DFT results

HSE06 gives Na3Li(O2)2 in P-6m2 a theoretical energy gap of 3.79 eV.
r2SCAN predicts that ZrCeSb in I4/mmm, no. 139 has an atomic volume of 27.6 A^3/atom.
r2SCAN predicts that Na4ReN3 in Cc has a bulk modulus B_0 of 45 GPa.
HSE06 gives Sr5Ti2O9 in I4/mmm a theoretical energy gap of 3.52 eV.
HSEsol gives InLaSe2 in Fm-3m, no. 225 a total magnetic moment per atom of 0.00 μB/atom.
r2SCAN predicts that Co4YB4 in P4_2/nmc, no. 137 (no spin) has a formation energy from the elements of -0.41 eV atom⁻¹.
PBE predicts that InPt2Zr2Sb in I-42d, no. 122 has a formation energy from the elements of -0.95 eV atom⁻¹.
PET-OMATPES, in a cluster expansion on structures that the potential relaxed and DFT didn't predicts that FeLa2LiO6 in R-3, no. 148 (pair: Fe Li) (remark: or higher) has a critical temperature for disordering predicted by a machine-learned interatomic potential's cluster expansion of 4000 K and a complete disordering temperature (MLIP-based cluster expansion) of 4000 K.